amorphous phase of In-Ga-Zn-O with 5:1:6 cation stoichiometry, Ga atom (bonded to 4 O; 3.57 Å from the defect) at an O vacancy holding one H (charge -1; as H on metal; the missing O was bonded to 2 In and 2 Zn; nearest metals Zn at 2.0 Å, Zn at 2.1 Å, In at 2.1 Å, In at 2.3 Å and In at 3.7 Å) | r2SCAN (remark: such values missed their lab check; a learned potential made the glass; metals trap two of the electrons, and in HSE06 such forms are almost never as stable as charge +1; includes a lasting rearrangement of the glass) | NQCC C_Q for Ga-71: 28.5 MHz | quadrupolar asymmetry: 0.30
TiN(111), with a full layer of O in the places of the next N, and H on one O in three, C atom (in CH3O3S, which has no bond to the surface; bonded to 3 H and S) of reacted MeSO3H (split into CH3O3S (with no bond to the surface) and H (on O)), coverage 1.08 per nm² | r2SCAN ΔSCF on r2SCAN+rVV10 geometries (remark: its lab check passed, but had no case like this; an idealized termination; other products may be lower; the hole is probably overscreened in this small cell; a charge-transfer final state, so the main line may lie higher) | C 1s core-level binding energy relative to E<sub>F</sub> (calibrated against one experimental peak): 286.59 eV
gas-phase dissociative electron attachment e⁻ + AlH(NHMe) → Al(NHMe) + H⁻ | CCSD(T)//ωB97X-D3(BJ) (remark: not checked against measurements) | 0 K thermochemical limit for the reaction: 1.05 eV
aqueous oxidation of the Si-Si bond of SiH2(OH)-Si(SiH3)(GeH3)2 (a cluster model of SiGe) by peracetic acid, 3 further explicit waters, etchant at 1 mol/L, an alternative to the lowest path found, one-step oxidation | ωB97M-V/SMD//B3LYP-D4 (remark: this method missed its lab check) | maximum Gibbs energy rise from the reactants or any minimum to a later transition state at 25 °C: 90.4 kJ/mol
aqueous [W(OH)3(H2O)3]⁺, distorted octahedral, triplet | B3LYP-D4/C-PCM with no outer waters | shortest bond distance r(W–OH): 1.929 angstrom | greatest tungsten–oxygen distance to coordinated OH⁻: 1.970 angstrom | shortest W–O(aqua) bond length: 2.156 angstrom | d<sub>max</sub>(W–OH2): 2.277 angstrom
a-SiO<sub>2</sub> (4.1 OH/nm²), bis(ethylcyclopentadienyl)ruthenium adsorbed on a full inhibitor layer of (3-aminopropyl)triethoxysilane (bound by APTES + H* → SiC7H18NO2* + C2H6O; 1.4 per nm²), less one molecule per cell,, 1.45 nm² cell, gas at 10 Pa | transition-state theory on r2SCAN+rVV10 (remark: not checked against measurements; one patch of a glass that a learned potential made; the slab has a lower form; with estimated vibrations) | log10 θ<sub>eq</sub> of the intact molecule at 250 °C, neglecting reactions: -3.6
bare Co(0001) surface, surface Co atom (bonded to 9 Co, and to C of the adsorbate; level with the adsorbate-free surface's top heavy atom) beside reacted thiophene (rearranged), coverage 1.19 per nm² | r2SCAN ΔSCF on r2SCAN+rVV10 geometries (remark: its lab check passed, but had no case like this; its calibration, in a metal, may not carry over; other products may be lower; about the mean of a spin-split line) | Co 2p3/2 core-level binding energy relative to E<sub>F</sub> (calibrated against one experimental peak): 778.41 eV
Sn in place of one Al atom 2.8 Å below the Al-terminated RuAl(100) surface | r2SCAN+rVV10 on rescaled rev-vdW-DF2 geometries (remark: the same calculation in rev-vdW-DF2 missed its lab check on pure metals) | substitution energy referenced to solid α-Sn and solid Al: 1.42 eV | energy change on moving the impurity to this site from an equivalent site 5.8 Å below the surface: 0.09 eV